{"formula": "α-cristobalite SiO2(101) with 4.9 single silanols per nm²", "case": "band of the antisymmetric C-H stretch of CH3 bonded to Si (6 modes per cell) at the reacting site before the step O-SiMe3* + SiH2(NEt2)2 → O-SiH2(NEt2)* + SiMe3(NEt2) (earlier: SiMe3(NMe2) binds at O-H and loses NMe2 as HNMe2), 1.6 nm² cell", "xc": "GGA-PBEsol", "mean bond length ⟨r⟩ of the stretching bonds [Å]": 1.104}
{"formula": "surface reaction Hf(NH3)I4(ads) → Hf(NH2)(HI)I3(ads) on HfN(100) with Hf/N termination", "xc": "harmonic transition-state theory on RPBE//rev-vdW-DF2", "log10 k_fwd (s⁻¹) at 200 °C": -2.4, "log10 k_fwd (s⁻¹) at 300 °C": 0.1, "log10 k_fwd (s⁻¹) at 400 °C": 1.9, "log₁₀ of the backward rate constant kb (s⁻¹) at 300 °C": 9.7}
{"formula": "Al7BN8", "sg": "Cm, monoclinic", "case": "Bi on the Al site, ordered alloy, Wyckoff position 4b, coordinated by 4 N at an average distance of 1.88 Å", "xc": "DD-RSH-CAM", "max. stable charge state q [e]": 2}
{"formula": "single Na adatom on Si(100)-(2×1):Cl (1 Cl per Si dimer atom)", "xc": "r²SCAN+rVV10", "remark": "may depend on the cell and k-mesh", "closest Cl separation at the diffusion saddle point (lowest-barrier hop) [Å]": 2.55, "saddle-point height over the outermost atom of the clean surface, lowest-energy hopping path [Å]": 1.18, "abs(ms) of the adatom from Hirshfeld partitioning, saddle point of the lowest-barrier hop [μB]": 0.00}
{"formula": "a-InGaZnO (In:Ga:Zn = 4:2:3)", "case": "O atom (neighbours In at 2.11 Å (which has 5 O), In at 2.11 Å (5 O), In at 2.12 Å (5 O); 2.59 Å from the defect) at an O vacancy (charge +2; the missing O was bonded to 4 In; nearest metals In at 2.3 Å, In at 2.5 Å, In at 2.6 Å, Zn at 3.2 Å and In at 3.4 Å), 1 eV broadening, energy scale calibrated to ZnO's measured peak", "xc": "LAK with a full core hole on r²SCAN geometries", "remark": "such values missed their lab check; a learned potential made the glass", "rising-edge energy at 0.25 Mb in the O K-edge absorption spectrum [eV]": 531.11, "E_centroid (O K-edge XAS, 528–548 eV) [eV]": 538.12, "position of the 1st of 3 absorption peaks at the O K edge [eV]": 532.3, "O K-edge NEXAFS peak energy (2nd peak out of 3) [eV]": 537.5, "O K-edge XAS peak energy E_peak (3rd of 3) [eV]": 539.7}
{"formula": "m-ZrO2", "case": "N–Y complex (N_O–Y_Zr), charge +4, at a 3-fold site of O, C1 symmetry", "xc": "HSE06 at r²SCAN's lattice", "remark": "the structure may be metastable in r2SCAN", "average distance between the defect N atom and 2 neighboring O atoms [Å]": 1.244}
{"formula": "clean (1-102) face of α-phase Al2O3", "case": "etch step CF3I(g) → CF3 (on 1 Al and 1 O) + I (on 2 Al) (CF3I breaking its C-I bond), 1.22 nm² cell", "xc": "rev-vdW-DF2//r²SCAN+rVV10", "remark": "not checked against measurements", "energy barrier from the adsorbed reactants to the transition state [eV]": 1.62, "energy of the transition state with respect to the infinitely separated reactants [eV]": 0.99, "Ea (reverse) [eV]": 2.74, "ΔE‡_overall (maximum of Ej − Ei with state j after state i) [eV]": 1.62}
{"formula": "gallium zinc oxide (amorphous, 1 Ga per 1 Zn)", "case": "Zn atom (with a share of the trapped electrons; neighbours O at 1.92, 2.06 and 2.10 Å; nearest metal Zn at 2.40 Å; 2.42 Å from the defect) at an O vacancy holding one H (charge -1; as H on metal; the missing O was bonded to 2 Ga and 2 Zn; nearest metals Ga at 1.7 Å, Zn at 2.1 Å, Ga at 2.3 Å, Zn at 2.4 Å and Zn at 2.8 Å)", "xc": "HSE06 ΔSCF on r²SCAN geometries", "remark": "not checked against measurements; a learned potential made the glass; it may ionize in a larger cell; metals trap two of the electrons; without the cell's charged background, about 0.2 eV higher per unit of positive charge", "Zn 2p core-level binding energy shift relative to the Zn average in the defect-free film [eV]": -0.72}
{"formula": "AlI3* dissociation to AlI2* and I* on the Al/Ni-terminated NiAl(110) surface at a preadsorbed CO coverage of 8.5 nm⁻²", "case": "0.94 nm² cell", "xc": "optB88-vdW//rev-vdW-DF2", "remark": "the same calculation in rev-vdW-DF2 missed its lab check on clean surfaces' barriers", "activation energy from the adsorbed reactant [eV]": 0.68}
{"formula": "MgO", "sg": "No. 225", "case": "Sc–vacancy complex (Sc_Mg–V_Mg), charge 0, spin 1/2, about Cs symmetry, nucleus: Sc with 6 O at 2.03 to 2.18 Å, part of the defect, 4.59 Å from the atom with the most spin", "xc": "HSE", "remark": "HSE06, which gave the structure, may spread the hole too far", "∫(ρ↑ − ρ↓) dV over the atom's Voronoi cell [electrons]": 0.000}
{"formula": "Ta5N6", "sg": "No. 193", "case": "Ca in an interstitial position (Ca_i)", "xc": "r²SCAN", "remark": "not checked against measurements; the ideal crystal is unstable in this method", "E_sol(Ca) vs. bulk Ca [eV]": 0.06}
{"formula": "rutile GeO2", "sg": "No. 136", "case": "N–N complex (N_O–N_O), charge -1, spin 1/2, about C1 symmetry, nucleus: Ge with 2 N at 1.83 to 1.91 Å and 4 O at 1.89 to 2.00 Å, 1.91 Å from the atom with the most spin", "xc": "DD-PBE0 on HSE06 geometries", "e²qQ/h of ⁷³Ge [MHz]": -33.5, "∫(ρ↑ − ρ↓) dV over the atom's Voronoi cell [electrons]": -0.009}
{"formula": "surface reaction AlCl* ⟶ Al* + Cl* on the Al/Ru-terminated RuAl(110) slab", "xc": "r²SCAN+rVV10//rev-vdW-DF2", "remark": "the same calculation in rev-vdW-DF2 missed its lab check; the slab's lower magnetic state isn't used", "activation energy from the adsorbed reactant [eV]": 0.77, "energy of the activated complex relative to the reactant in the gas phase [eV]": -2.77}
{"formula": "dissociation of adsorbed MoP(PF3)4 into adsorbed Mo(PF3)4 and P on Mo/N-terminated β-Mo2N(001)", "xc": "harmonic transition-state theory on optB88-vdW//rev-vdW-DF2", "remark": "the same calculation in rev-vdW-DF2 missed its lab check on barriers; a pose with a barely broken bond is lower; only an estimate, as no saddle converged", "log10 k_fwd (s⁻¹) at 200 °C": 11.8, "log10 k_fwd (s⁻¹) at 300 °C": 11.9, "log10 k_fwd (s⁻¹) at 400 °C": 12.0}
{"formula": "reaction Cu(acac)2* → Cu(CH3C(O)CHC(CH2)O)(acac)* + H* on Al-terminated θ-CuAl2(001)", "case": "acac: acetylacetonate", "xc": "harmonic transition-state theory on optB88-vdW//rev-vdW-DF2", "remark": "the same calculation in rev-vdW-DF2 missed its lab check on barriers; the surface itself rearranges; it probably has a faster way to split", "log10 k_fwd (s⁻¹) at 200 °C": 2.5, "log10 k_fwd (s⁻¹) at 300 °C": 4.5, "log10 k_fwd (s⁻¹) at 400 °C": 5.8}
{"formula": "bare ruthenium (0001) substrate", "case": "band of the symmetric W-F stretch of F bonded to Ru and W (one mode per cell) at the reacting site after the step WF6 → WF5* + F*, 1.0 nm² cell", "xc": "GGA-PBEsol", "remark": "the product may have lower forms", "mean bond length ⟨r⟩ of the stretching bonds [Å]": 1.970}